Calculated properties

PbWF6 (R-3, rhombohedral) by r²SCAN -> atomic volume 16.7 Å^3/atom
ZrRh2Cu (Fm-3m, cubic) by DFT-LDA -> atomic volume 14.5 Å^3/atom
Cd4Hg2S3TeSe2 (Cm, monoclinic), (001) in-plane biaxial strain of -2.4% by HISS -> atomic volume 27.0 Å^3/atom
Cd3TeS2 (C2) by HSE (remark: doubtful) -> atomic volume 25.2 Å^3/atom
half-Heusler ZrNiGe (F-43m), -1.5% biaxial strain in the (001) plane by PET-OMat-S (machine-learned potential) -> atomic volume 16.6 Å^3/atom
CaPbHf2O6 (Imm2, orthorhombic) by r²SCAN -> atomic volume 13.4 Å^3/atom
stannite-type Cu2ZnSiTe4, +0.75% axial strain in the [110] direction by r²SCAN -> atomic volume 26.7 Å^3/atom
double perovskite Ba2MgMoO6 by r²SCAN -> atomic volume 13.3 Å^3/atom